Calculated properties

single gas-phase pair of neutral Y and Pb atoms, state: lowest found, ratio: interaction energy / unscreened nuclear repulsion energy by scalar-relativistic r²SCAN (remark: not checked against measurements; lacks spin-orbit coupling, which matters here) → φ(r = 1.8 Å) 0.000476, φ(r = 2 Å) 0.000203, φ(r = 2.2 Å) 5.08e-05, φ(r = 2.4 Å) -3.19e-05, φ(r = 2.6 Å) -8.56e-05
single gas-phase pair of neutral Br and Tl atoms, state: lowest found, ratio: interaction energy / unscreened nuclear repulsion energy by scalar-relativistic r²SCAN (remark: not checked against measurements) → φ(r = 0.35 Å) 0.0832, φ(r = 0.4 Å) 0.0657, φ(r = 0.45 Å) 0.0521, φ(r = 0.5 Å) 0.0412, φ(r = 0.6 Å) 0.0266, φ(r = 0.7 Å) 0.0181
single gas-phase pair of neutral Cl and Sr atoms, state: lowest found, ratio: interaction energy / unscreened nuclear repulsion energy by scalar-relativistic r²SCAN (remark: not checked against measurements) → φ(r = 0.2 Å) 0.253, φ(r = 0.25 Å) 0.193, φ(r = 0.3 Å) 0.151, φ(r = 0.35 Å) 0.122, φ(r = 0.4 Å) 0.101, φ(r = 0.45 Å) 0.0823
single gas-phase pair of neutral Se and Hf atoms, state: lowest found, ratio: interaction energy / unscreened nuclear repulsion energy by scalar-relativistic r²SCAN (remark: not checked against measurements; lacks spin-orbit coupling, which matters here) → φ(r = 1 Å) 0.00542, φ(r = 1.1 Å) 0.00379, φ(r = 1.2 Å) 0.00265, φ(r = 1.3 Å) 0.00186, φ(r = 1.4 Å) 0.00127, φ(r = 1.5 Å) 0.000811
single gas-phase pair of neutral He and Si atoms, state: lowest found, ratio: interaction energy / unscreened nuclear repulsion energy by scalar-relativistic r²SCAN (remark: not checked against measurements) → φ(r = 0.25 Å) 0.289, φ(r = 0.3 Å) 0.246, φ(r = 0.35 Å) 0.215, φ(r = 0.4 Å) 0.188, φ(r = 0.45 Å) 0.163, φ(r = 0.5 Å) 0.139
single gas-phase pair of neutral B and Rh atoms, state: lowest found, ratio: interaction energy / unscreened nuclear repulsion energy by scalar-relativistic r²SCAN (remark: not checked against measurements) → φ(r = 0.125 Å) 0.398, φ(r = 0.15 Å) 0.345, φ(r = 0.2 Å) 0.272, φ(r = 0.25 Å) 0.218, φ(r = 0.3 Å) 0.172, φ(r = 0.35 Å) 0.137
single gas-phase pair of neutral Sr and I atoms, state: lowest found, ratio: interaction energy / unscreened nuclear repulsion energy by scalar-relativistic r²SCAN (remark: not checked against measurements) → φ(r = 1.4 Å) 0.00302, φ(r = 1.5 Å) 0.00232, φ(r = 1.6 Å) 0.00177, φ(r = 1.8 Å) 0.000943, φ(r = 2 Å) 0.000412, φ(r = 2.2 Å) 7.46e-05
single gas-phase pair of neutral B and Y atoms, state: lowest found, ratio: interaction energy / unscreened nuclear repulsion energy by scalar-relativistic r²SCAN (remark: not checked against measurements) → φ(r = 0.125 Å) 0.408, φ(r = 0.15 Å) 0.353, φ(r = 0.2 Å) 0.273, φ(r = 0.25 Å) 0.221, φ(r = 0.3 Å) 0.182, φ(r = 0.35 Å) 0.148
single gas-phase pair of neutral Mg and Sr atoms, state: lowest found, ratio: interaction energy / unscreened nuclear repulsion energy by scalar-relativistic r²SCAN (remark: not checked against measurements) → φ(r = 3 Å) 0.000221, φ(r = 3.25 Å) 5.86e-05, φ(r = 3.5 Å) -3.59e-05, φ(r = 3.75 Å) -8.38e-05
single gas-phase pair of neutral Ni and I atoms, state: lowest found, ratio: interaction energy / unscreened nuclear repulsion energy by scalar-relativistic r²SCAN (remark: not checked against measurements) → φ(r = 0.7 Å) 0.0225, φ(r = 0.8 Å) 0.0157, φ(r = 0.9 Å) 0.0108, φ(r = 1 Å) 0.00728, φ(r = 1.1 Å) 0.00492, φ(r = 1.2 Å) 0.00336
an isolated pair of neutral H and Ir atoms, lowest electronic state found, the interaction energy over the bare nuclei's repulsion by scalar-relativistic r²SCAN (remark: not checked against measurements) → φ(r = 0.07 Å) 0.527, φ(r = 0.1 Å) 0.428, φ(r = 0.125 Å) 0.366, φ(r = 0.15 Å) 0.314, φ(r = 0.2 Å) 0.232, φ(r = 0.25 Å) 0.177
single gas-phase pair of neutral C and Os atoms, state: lowest found, ratio: interaction energy / unscreened nuclear repulsion energy by scalar-relativistic r²SCAN (remark: not checked against measurements) → φ(r = 0.2 Å) 0.219, φ(r = 0.25 Å) 0.168, φ(r = 0.3 Å) 0.131, φ(r = 0.35 Å) 0.103, φ(r = 0.4 Å) 0.0816, φ(r = 0.45 Å) 0.0652
single gas-phase pair of neutral Ru and Te atoms, state: lowest found, ratio: interaction energy / unscreened nuclear repulsion energy by scalar-relativistic r²SCAN (remark: not checked against measurements) → φ(r = 0.35 Å) 0.0930, φ(r = 0.4 Å) 0.0732, φ(r = 0.45 Å) 0.0594, φ(r = 0.5 Å) 0.0491, φ(r = 0.6 Å) 0.0337, φ(r = 0.7 Å) 0.0226
single gas-phase pair of neutral N and Xe atoms, state: lowest found, ratio: interaction energy / unscreened nuclear repulsion energy by scalar-relativistic r²SCAN (remark: not checked against measurements) → φ(r = 0.5 Å) 0.0724, φ(r = 0.6 Å) 0.0498, φ(r = 0.7 Å) 0.0354, φ(r = 0.8 Å) 0.0260, φ(r = 0.9 Å) 0.0192, φ(r = 1 Å) 0.0136
an isolated pair of neutral Ti and Rb atoms, lowest electronic state found, the interaction energy over the bare nuclei's repulsion by scalar-relativistic r²SCAN (remark: not checked against measurements; r2SCAN's free Ti atom has a configuration that isn't the lowest in CCSD(T)) → φ(r = 1.6 Å) 0.00175, φ(r = 1.8 Å) 0.000906, φ(r = 2 Å) 0.000459, φ(r = 2.2 Å) 0.000227, φ(r = 2.4 Å) 9.29e-05, φ(r = 2.6 Å) 1.19e-06
an isolated pair of neutral Zn and Au atoms, lowest electronic state found, the interaction energy over the bare nuclei's repulsion by scalar-relativistic r²SCAN (remark: not checked against measurements) → φ(r = 0.35 Å) 0.0846, φ(r = 0.4 Å) 0.0660, φ(r = 0.45 Å) 0.0524, φ(r = 0.5 Å) 0.0418, φ(r = 0.6 Å) 0.0264, φ(r = 0.7 Å) 0.0170
single gas-phase pair of neutral Zr and La atoms, state: lowest found, ratio: interaction energy / unscreened nuclear repulsion energy by scalar-relativistic r²SCAN (remark: not checked against measurements; r2SCAN's free Zr atom has a configuration that isn't the lowest in CCSD(T); r2SCAN's free La atom has a configuration that isn't the lowest in CCSD(T)) → φ(r = 1.8 Å) 0.000339, φ(r = 2 Å) 1.51e-05, φ(r = 2.2 Å) -0.000123, φ(r = 2.4 Å) -0.000182
single gas-phase pair of neutral Fe and Ni atoms, state: lowest found, ratio: interaction energy / unscreened nuclear repulsion energy by scalar-relativistic r²SCAN (remark: not checked against measurements) → φ(r = 2 Å) -0.000363
single gas-phase pair of neutral Sc and Xe atoms, state: lowest found, ratio: interaction energy / unscreened nuclear repulsion energy by scalar-relativistic r²SCAN (remark: not checked against measurements) → φ(r = 0.6 Å) 0.0394, φ(r = 0.7 Å) 0.0275, φ(r = 0.8 Å) 0.0202, φ(r = 0.9 Å) 0.0153, φ(r = 1 Å) 0.0117, φ(r = 1.1 Å) 0.00881
an isolated pair of neutral Ne and Ir atoms, lowest electronic state found, the interaction energy over the bare nuclei's repulsion by scalar-relativistic r²SCAN (remark: not checked against measurements) → φ(r = 0.25 Å) 0.166, φ(r = 0.3 Å) 0.128, φ(r = 0.35 Å) 0.0993, φ(r = 0.4 Å) 0.0789, φ(r = 0.45 Å) 0.0635, φ(r = 0.5 Å) 0.0513
an isolated pair of neutral Mo and La atoms, lowest electronic state found, the interaction energy over the bare nuclei's repulsion by scalar-relativistic r²SCAN (remark: not checked against measurements; r2SCAN's free La atom has a configuration that isn't the lowest in CCSD(T)) → φ(r = 1.8 Å) 0.000105, φ(r = 2 Å) -9.25e-05, φ(r = 2.2 Å) -0.000159
single gas-phase pair of neutral Re and Au atoms, state: lowest found, ratio: interaction energy / unscreened nuclear repulsion energy by scalar-relativistic r²SCAN (remark: not checked against measurements) → φ(r = 1 Å) 0.00373
single gas-phase pair of neutral Be and W atoms, state: lowest found, ratio: interaction energy / unscreened nuclear repulsion energy by scalar-relativistic r²SCAN (remark: not checked against measurements; lacks spin-orbit coupling, which matters here) → φ(r = 2.2 Å) -0.000744
single gas-phase pair of neutral S and Sr atoms, state: lowest found, ratio: interaction energy / unscreened nuclear repulsion energy by scalar-relativistic r²SCAN (remark: not checked against measurements) → φ(r = 1.8 Å) 0.000409, φ(r = 2 Å) -0.000428, φ(r = 2.2 Å) -0.000893
single gas-phase pair of neutral V and Rb atoms, state: lowest found, ratio: interaction energy / unscreened nuclear repulsion energy by scalar-relativistic r²SCAN (remark: not checked against measurements; r2SCAN's free V atom has a configuration that isn't the lowest in CCSD(T)) → φ(r = 1.5 Å) 0.00203, φ(r = 1.6 Å) 0.00145, φ(r = 1.8 Å) 0.000731, φ(r = 2 Å) 0.000371, φ(r = 2.2 Å) 0.000170, φ(r = 2.4 Å) 6.89e-05
single gas-phase pair of neutral V and Pt atoms, state: lowest found, ratio: interaction energy / unscreened nuclear repulsion energy by scalar-relativistic r²SCAN (remark: not checked against measurements) → φ(r = 0.3 Å) 0.116, φ(r = 0.35 Å) 0.0902, φ(r = 0.4 Å) 0.0703, φ(r = 0.45 Å) 0.0555, φ(r = 0.5 Å) 0.0445, φ(r = 0.6 Å) 0.0293
single gas-phase pair of neutral Ca and Pt atoms, state: lowest found, ratio: interaction energy / unscreened nuclear repulsion energy by scalar-relativistic r²SCAN (remark: not checked against measurements; lacks spin-orbit coupling, which matters here) → φ(r = 1 Å) 0.00639, φ(r = 1.1 Å) 0.00435, φ(r = 1.2 Å) 0.00292, φ(r = 1.3 Å) 0.00190, φ(r = 1.4 Å) 0.00118, φ(r = 1.5 Å) 0.000667
single gas-phase pair of neutral O and S atoms, state: lowest found, ratio: interaction energy / unscreened nuclear repulsion energy by scalar-relativistic r²SCAN (remark: not checked against measurements) → φ(r = 0.8 Å) 0.0286, φ(r = 0.9 Å) 0.0160, φ(r = 1 Å) 0.00759, φ(r = 1.1 Å) 0.00221, φ(r = 1.2 Å) -0.00114, φ(r = 1.3 Å) -0.00313
an isolated pair of neutral Ag and Hf atoms, lowest electronic state found, the interaction energy over the bare nuclei's repulsion by scalar-relativistic r²SCAN (remark: not checked against measurements) → φ(r = 0.4 Å) 0.0625, φ(r = 0.45 Å) 0.0487, φ(r = 0.5 Å) 0.0380, φ(r = 0.6 Å) 0.0244, φ(r = 0.7 Å) 0.0162, φ(r = 0.8 Å) 0.0108
single gas-phase pair of neutral Li and Co atoms, state: lowest found, ratio: interaction energy / unscreened nuclear repulsion energy by scalar-relativistic r²SCAN (remark: not checked against measurements; r2SCAN's free Co atom has a configuration that isn't the lowest in CCSD(T)) → φ(r = 0.5 Å) 0.0767, φ(r = 0.6 Å) 0.0528, φ(r = 0.7 Å) 0.0357, φ(r = 0.8 Å) 0.0237, φ(r = 0.9 Å) 0.0158, φ(r = 1 Å) 0.0105
single gas-phase pair of neutral Rb and I atoms, state: lowest found, ratio: interaction energy / unscreened nuclear repulsion energy by scalar-relativistic r²SCAN (remark: not checked against measurements) → φ(r = 0.7 Å) 0.0246, φ(r = 0.8 Å) 0.0171, φ(r = 0.9 Å) 0.0122, φ(r = 1 Å) 0.00904, φ(r = 1.1 Å) 0.00684, φ(r = 1.2 Å) 0.00523
single gas-phase pair of neutral Lu and Au atoms, state: lowest found, ratio: interaction energy / unscreened nuclear repulsion energy by scalar-relativistic r²SCAN (remark: not checked against measurements) → φ(r = 1.6 Å) 0.000331, φ(r = 1.8 Å) 0.000105, φ(r = 2 Å) -1.28e-05, φ(r = 2.2 Å) -7.46e-05